{"compound": "diamond-cubic Ge", "space_group": "Fd-3m", "system": "Co at a substitutional site, in its lowest form at each charge", "method": "HSE06", "remark": "it may have changed its form", "E_form(ε = -1%) − E_form(ε = 0), uniaxial σ ∥ [110], q = -1, EF = EV, lowest-energy orientation [meV]": -136}
{"compound": "cubic BAs", "space_group": "F-43m", "system": "Co incorporated on the B sublattice, in its lowest form at each charge", "method": "HSE06", "remark": "it may have changed its form; not checked against measurements", "ΔE_form (-1% strain, uniaxial stress ∥ [110], q = 0, most stable orientation) [meV]": 7}